HISS + transition-state theory with r²SCAN prefactors run on vacant O site in amorphous In–Ga–Zn oxide (In:Ga:Zn = 1:1:4), independent structural model 5 with 156 atoms (remark: a learned potential made the glass; not checked against measurements; corrected for the glass's own relaxation) finished: log₁₀(D / cm² s⁻¹) in charge state +2 at 100 °C = -21.8
r²SCAN ΔSCF on r²SCAN+rVV10 geometries run on α-cristobalite SiO2(101) with 4.9 single silanols per nm², Al atom (in a molecule with no bond to the surface; bonded to 3 H and N) of intact adsorbed AlH3(NMe3), coverage 0.61 per nm² (remark: not checked against measurements) finished: core-level Al 2p3/2 binding-energy shift (relative to Al bonded to 3 H and N in gaseous AlH3(NMe3)) = 0.84 eV, initial-state part of the Al 2p3/2 shift (relative to Al bonded to 3 H and N in gaseous AlH3(NMe3)) = 1.56 eV, final-state (screening) part of the Al 2p3/2 shift (relative to Al bonded to 3 H and N in gaseous AlH3(NMe3)) = -0.72 eV
transition-state theory on r²SCAN+rVV10 run on a single Mn adatom on bare wurtzite ZnO(10-10) (remark: this method missed its lab check on barriers; the search for paths was incomplete; the adatom is metastable, as it's lower once it enters or rearranges the surface) finished: rate constant k_hop(25 °C) per path, easiest direction = 1.8e+10 s⁻¹, rate constant k_hop(100 °C) per path, easiest direction = 5.4e+10 s⁻¹, rate constant k_hop(250 °C) per path, easiest direction = 1.9e+11 s⁻¹
HSE06 on r²SCAN geometries run on amorphous In-Ga-Zn oxide (In:Ga:Zn = 3:2:1), O atom (bonded to 3 In and 2 Zn; to 3 In and 1 Zn without the defect; 3.96 Å from the defect) at an O vacancy holding one H (charge -1; as H on metal; the missing O was bonded to 1 In, 2 Ga and 1 Zn; nearest metals Ga at 1.8 Å, In at 1.9 Å, Ga at 2.3 Å, Zn at 2.3 Å and Ga at 3.5 Å) (remark: such values missed their lab check; a learned potential made the glass; metals trap two of the electrons, and in HSE06 such forms are almost never as stable as charge +1) finished: ¹⁷O quadrupolar coupling constant C_Q = 1.73 MHz
PBEsol (partly with r²SCAN force constants) + T-matrix run on gallium antimonide (GaSb), H atom occupying a Sb lattice site (HSb), charge state 0, optimized geometry with off-center H, similar to an interstitial-vacancy complex (remark: not checked against measurements; from a small supercell, whose images affect the defect strongly; the host's gap nearly or wholly closes in this functional; rough, as an atom is too loosely held to be harmonic) finished: lowest resonant phonon-scattering frequency, sharp or broad, from the scattering phase shifts = 0.91 THz
PBEsol run on antipolar o-Hf0.25Zr0.75O2 (Pbca) with 6.25% Ba cation substitution compensated by 3.12% vacancies on the O sublattice, fully relaxed, single Zr23Hf7Ba2O62 SQS (remark: not checked against measurements) finished: relative energy with respect to the ferroelectric Pca2_1 phase = -20.6 meV per formula unit
DD-RSH-CAM run on rhombohedral antimony(III) telluride, W interstitial (W(i)) (remark: a lower state may be missing; a charge may not be stable; this method missed its lab check) finished: max. stable charge state q = 2 e, lowest stable charge state = 0.00 e
LAK on r²SCAN geometries run on amorphous indium gallium zinc oxide with an atomic ratio of In:Ga:Zn = 1:3:2, Zn atom (with a share of the trapped electrons; neighbours O at 2.03, 2.10 and 2.16 Å; nearest metal Ga at 2.45 Å; 1.16 Å from the defect) at an O vacancy (charge 0; the missing O was bonded to 1 Ga and 3 Zn; nearest metals Zn at 1.2 Å, Ga at 1.4 Å, Zn at 3.0 Å, Zn at 3.2 Å and Ga at 3.2 Å) (remark: such values missed their lab check; a learned potential made the glass; includes a lasting rearrangement of the glass) finished: nuclear quadrupole coupling constant C_Q of ⁶⁷Zn = -24.2 MHz, asymmetry η_Q of the quadrupole coupling tensor = 0.65